Calculated properties

Lu3MgCo2 (P4/mmm), (001) surface | r2SCAN meta-GGA | surface energy σ: 0.92 J m⁻²
Bi25AlO40 (P23, cubic), nonmagnetic calculation | r2SCAN meta-GGA | crystallographic density D_x: 9.13 g cm⁻³ | cohesive energy per atom: 3.97 eV/atom
Co7Ni2 (P-31m), dilute Zn solute | r2SCAN meta-GGA | solution energy of Zn: -0.03 eV | zinc solution energy E_sol at saturation: 0.39 eV | ΔV per Zn atom: 2.7 Å³
Nb2CP MAX phase, (10-10) surface plane | r2SCAN meta-GGA | surface energy σ: 1.91 J m⁻²
YCuIn (P-62m, hexagonal) | r2SCAN meta-GGA | volume per atom: 20.9 Å³/atom
defect chalcopyrite ZnGa2Se4 (I-4), (100) surface | r2SCAN+rVV10 (remark: about 0.4 eV less on a face of like energy) | electron affinity at the semilocal level: 4.58 eV | semilocal ionization energy: 6.65 eV
In2SbHSe2 (P2_1/m, monoclinic), nonmagnetic calculation | r2SCAN+rVV10 | theoretical direct gap E_g^dir: 0.68 eV
cubic strontium tin oxide | DD-RSH-CAM | theoretical electronic band gap from the dielectric-dependent range-separated hybrid DD-RSH-CAM: 4.66 eV; vs lab value: SrSnO3 (perovskite, Pnma): optical gap 4.06 eV
Ge3As2Te6 (R-3m, rhombohedral) | r2SCAN+D4 | E_exf per unit area: 17.0 meV/Å²
CuSi15B8P8 (C2, monoclinic) | r2SCAN meta-GGA | volume per atom: 15.2 Å³/atom
InNb6Te8 (P-6, hexagonal) | r2SCAN meta-GGA | volume per atom: 24.8 Å³/atom
Nb2Se (C2/m, monoclinic) | r2SCAN+rVV10 | crystallographic density D_x: 7.90 g cm⁻³ | energy above the lowest-energy combination of other phases: -18 meV per atom | cohesive energy per atom: 6.05 eV/atom | Fermi-level density of states: 0.51 per eV per atom